Within DD-PBE0 on HSE06 geometries, C replacing O (CO) in low quartz (silicon(IV) oxide) (charge +1, spin 1/2, about C1 symmetry, nucleus: O with 2 Si at 1.61 Å, 2.84 Å from the atom with the most spin) (remark: this charge is never the stable one) is found to have an isotropic ¹⁷O hyperfine coupling a of -9.97 MHz, an axial ¹⁷O hyperfine coupling b (A∥ = a + 2b) of -3.59 MHz, a quadrupole coupling eQVzz/h of ¹⁷O of -5.39 MHz and a net spin on the atom (in its Voronoi cell) of 0.020 electrons.
Y on Hf's site in monoclinic HfO2 (space group P21/c) (charge 0, spin 1/2, about C1 symmetry, nucleus: O with 3 Hf at 2.04 to 2.15 Å, 2.69 Å from the atom with the most spin) was studied in PBEsol on HSE06 geometries (remark: a lower, rearranged state exists), where its isotropic ¹⁷O hyperfine coupling a equals -1.66 MHz, its axial ¹⁷O hyperfine coupling b (A∥ = a + 2b) equals -7.33 MHz, its quadrupole coupling eQVzz/h of ¹⁷O equals -0.47 MHz and its net spin on the atom (in its Voronoi cell) equals 0.046 electrons.